Simulation summary

When the gas-phase reaction VO(NEt2)3 → VO(NEt2)2 + NEt2 is calculated with PBE0-D3(BJ), the length of the V-N bond to the dissociating ligand before dissociation is 1.852 Å, the total Mayer-Wiberg bond order to the leaving ligand is 0.95, the compliance-based force constant of the bond that breaks is 332 N/m, the Bader fragment charge of the leaving ligand before dissociation is -0.42 e and the vertical bond dissociation energy, electronic energy only is 331 kJ/mol.

We ran PBE0-D3(BJ) on the gas-phase reaction VCl3(NCO) → VCl3 + NCO and found that its length of the V-N bond to the dissociating ligand before dissociation is 1.810 Å, its total Mayer-Wiberg bond order to the leaving ligand is 0.93, its compliance-based force constant of the bond that breaks is 355 N/m, its Bader fragment charge of the leaving ligand before dissociation is -0.50 e and its vertical bond dissociation energy, electronic energy only is 351 kJ/mol.

When the gas-phase reaction VO(NMe2)3 → VO(NMe2)2 + NMe2 is calculated with PBE0-D3(BJ), the length of the V-N bond to the dissociating ligand before dissociation is 1.847 Å, the total Mayer-Wiberg bond order to the leaving ligand is 0.95, the compliance-based force constant of the bond that breaks is 341 N/m, the Bader fragment charge of the leaving ligand before dissociation is -0.42 e and the vertical bond dissociation energy, electronic energy only is 316 kJ/mol.